First-principles data

OH-covered a-Ta2O5 with 4.7 OH nm⁻², reaction O-H* + O-Zr(NMe2)3* → (O)2Zr(NMe2)2* + HNMe2 (later ligand exchange; following O-H* + Zr(NMe2)4 → O-Zr(NMe2)3* + HNMe2; the grafted Zr is bonded to two O and one OH of the surface), cell cross-section 1.27 nm² parallel to the surface by RPBE//r²SCAN+rVV10 (remark: r2SCAN+rVV10 missed its lab check on barriers; one patch of a glass that a learned potential made; the proton has already passed before the step; the saddle may be that of another motion; the starting fragment isn't quite the equation's) -> activation barrier (from the start of the path) 0.10 eV, reverse barrier (from the adsorbed products) 0.12 eV, overall barrier (largest rise from any state to a later one, desorption included) 0.10 eV
Hf0.5Zr0.5O2:(Ga,F) in the polar Pca2₁ phase, 3.12% cation-site Ga and 1.56% anion-site F, fully relaxed Zr16Hf15GaO63F supercell, one special quasi-random structure by r²SCAN+rVV10 -> density 8.114 g/cm³, effective polar phonon frequency 306 cm-1
HfO2 (Pca21), Sc on Hf's site next to Si on Hf's site, charge 0, spin 1/2, about C1 symmetry, nucleus: Hf with 7 O at 2.05 to 2.37 Å, 3.57 Å from the atom with the most spin by r²SCAN on HSE06 geometries (remark: a lower, rearranged state exists; the electron may be partly the host's own) -> net spin on the atom (in its Voronoi cell) -0.001 electrons
Cl/Cu(111) with 9.1 Cl per nm² added to the bare surface, one impact of a neutral 25 eV Ar atom, polar angle 0°, aim 0.1 Å from highest Cu, trajectory clearing an Cl at 1.6 Å above the top by 1.83 Å and an Cl at 1.6 Å above the top by 1.97 Å, T_slab = 0 K by r²SCAN molecular dynamics (remark: not checked against measurements; one trajectory, not a mean) -> kinetic energy of the reflected Ar 0.86 eV, share of its energy that the reflected Ar keeps 3.5 %